First-principles data

compound & symmetry & system & theory & remark & result & expt. \\
\hline
MnFe$_{2}$Al & #71 & platinum-on-iron substitution, in-plane biaxial strain of +0.75%, (100) orientation (pseudocubic {110}), 1-in-16 substitution & DFT-PBEsol & - & unit-cell parameter a 3.983 Å; lattice constant b 3.990 Å; cell length c 5.628 Å; mean distance between the dopant and its 8 nearest neighbours 2.516 Å; volume change per atom 0.977 % & - \\
Cu3Ge & P-6m2 & Fe substituting for Cu (next to 12 Cu), 16.7% Fe & PW91 & - & density of states within about 0.4 eV of the Fermi energy 0.494 states/eV per atom; spin polarization near the Fermi level -31.77 %; net spin magnetisation per cell 2.771 μB; largest single-site spin moment (m$_{max}$) 2.702 μB & - \\
Heusler MnRh$_{2}$Ge & - & (110) face, 8.5 Å thick & DFT-PBEsol & - & net spin moment 1.07 μ_B/atom & - \\
diamond (carbon) & - & (111) face, H-passivated thin film, t = 18.6 Å & DFT-PBE & - & E$_{vac}$ − E$_{VBM}$ 3.44 eV & - \\
tantalum(IV) carbide (TaC) & - & (001) film, ca. 11 Å thick & DFT-PBE & - & density of states within about 0.2 eV of the Fermi energy 0.353 states/eV per atom & - \\
gold (Au) & - & (111) film, t ≈ 13 Å, outermost Au atoms replaced with Al & DFT-PBEsol & doubtful & density of states within about 0.2 eV of the Fermi energy 0.247 states/eV per atom & - \\
WMo3S4Te4 & P3m1 & - & r²SCAN+rVV10 & - & unit-cell parameter a 3.339 Å; cell length c 26.79 Å & - \\
Al$_{3}$GaN$_{2}$As$_{2}$ & #42 & - & revPBE+D3(BJ) & - & average volume per atom 15.5 Å³ per atom & - \\
YSc$_{2}$N$_{3}$ & #12 & (010) face, 4.9 Å thick & DFT-r2SCAN & - & E$_{vac}$ − E$_{VBM}$ 2.75 eV & - \\
Zr$_{2}$GeSi$_{3}$N$_{8}$ & #166 & - & DFT-PBEsol & - & calculated bandgap energy 2.21 eV & - \\
GeSiO4 & Cmmm & (010) surface, 12.3 Å film & MACE-MPA-0 (machine-learned potential) & - & surface energy 0.96 J m⁻² & - \\
ordered Ga$_{1.5}$Al$_{0.5}$O$_{3}$ & #146 & lead-on-aluminum substitution, 1/4 substitution & PW91 & - & largest single-site spin moment (m$_{max}$) 0.223 μB & - \\
ordered Ca$_{0.5}$Ba$_{0.5}$S & #166 & (11$\bar{2}$0) face, 6.3 Å thick & HSE06@PBE & - & electron affinity (EA) 1.84 eV & - \\
copper germanium telluride (Cu$_{2}$GeTe$_{3}$) & #44 & (100) face, 6.4 Å thick & DFT-PBEsol & - & density of states within about 0.2 eV of the Fermi energy 0.738 states/eV per atom & - \\
In2O3 & Pbcn & - & BLYP & doubtful: it includes the strain energy of another functional's geometry & formation energy from the elements -1.44 eV atom⁻¹ & In2O3 (Ia-3): formation enthalpy -930.9 kJ/mol (298 K) \\
Mg$_{2}$ZnO$_{3}$ & #71 & (001) face, 18.1 Å thick & DFT-PBE & - & electron affinity (EA) 2.92 eV & - \\
ordered Sn$_{0.5}$Ge$_{0.5}$O$_{2}$ & #65 & - & r²SCAN+rVV10 & - & calculated bandgap energy 1.30 eV & - \\
HfSTe & #156 & arsenic-on-sulfur substitution, 1/9 substitution & r²SCAN+D3(BJ) & - & ΔE$_{sub}$ 2.00 eV & - \\
Mg$_{4}$PbP$_{2}$As$_{2}$ & #123 & neutral magnesium-on-lead antisite, cell size N$_{atoms}$ = 36 & revPBE+D3(BJ) & doubtful & density of states within about 0.4 eV of the Fermi energy 0.477 states/eV per atom & - \\
blue gold (AuIn$_{2}$) & - & neutral interstitial gold, 24-atom cell, In-rich growth conditions & DFT-PBEsol & - & ΔE$_{f}$ 1.51 eV & - \\
HfZr$_{2}$Si$_{3}$N$_{8}$ & #1 & - & PET-OMAD-S (machine-learned potential) & - & compression modulus 150 GPa & - \\
lead(II) titanate (PbTiO$_{3}$) & #35 & indium-on-lead substitution, +1% equibiaxial strain parallel to (110), In doping level 25% & DFT-HSE06 & doubtful & calculated largest gap near E$_{F}$ 1.165 eV & - \\
Cs$_{3}$Sr$_{2}$PbCl$_{9}$ & #164 & - & DFT-PBEsol & - & mean high-frequency relative permittivity 2.868; static refractive index n(0) averaged over directions 1.694; n$_{e}$ − n$_{o}$ -0.006 & - \\
Ga2Al3P2As3 & Imm2 & (100) surface, 8.0 Å film & DFT-PBE & - & E$_{vac}$ − E$_{VBM}$ 5.35 eV & - \\
Pt$_{2}$AgCu$_{4}$Al$_{3}$ & #8 & - & MACE-MPA-0 (machine-learned potential) & - & G$_{H}$ 39.76 GPa; polycrystalline Young's modulus (Hill) 107.0 GPa; Hill-averaged Poisson ratio 0.345; polycrystalline P-wave velocity 4.284 km s⁻¹; polycrystalline shear wave velocity 2.082 km s⁻¹; Θ$_{D}$ (elastic) 281.9 K & - \\
Ta$_{2}$VC$_{3}$ & #139 & - & DFT-PBE & - & density of states within about 0.2 eV of the Fermi energy 0.407 states/eV per atom & - \\
CdSnTe3 & R3m & (11-20) surface, 6.6 Å film & DFT-r2SCAN & - & E$_{vac}$ − E$_{F}$ 5.03 eV & - \\
Pb$_{4}$SnSe$_{5}$ & #166 & (010) face, 6.4 Å thick & DFT-PBE & - & E$_{vac}$ − E$_{F}$ 4.06 eV & - \\
Al$_{5}$NP$_{4}$ & #44 & (100) face, 5.6 Å thick & DFT-PBE & - & surface energy 0.90 J m⁻² & - \\
Al$_{8}$As$_{7}$Bi & #25 & gallium-on-aluminum substitution (site 4 of 6), 1/16 substitution & PET-OMat-S+D3(BJ) (machine-learned potential) & - & ΔE$_{sub}$ 0.24 eV & - \\
ordered Ga$_{0.2}$Al$_{0.8}$P & #8 & neutral copper interstitial defect, pure-element reservoirs, 30-atom supercell & PET-OMat-S (machine-learned potential) & - & ΔE$_{f}$ 1.25 eV & - \\
SrAlGa$_{3}$ & #119 & - & DFT-PBE & - & crystallographic density D$_{x}$ 4.909 g/cm3; average nearest-neighbor distance ⟨d$_{NN}$⟩ 2.774 Å; unit-cell parameter a 4.460 Å; cell length c 11.01 Å; average nearest-neighbor distance around Al (CN = 4) 2.672 Å; average nearest-neighbor distance around Ga (CN = 4) 2.654 Å & - \\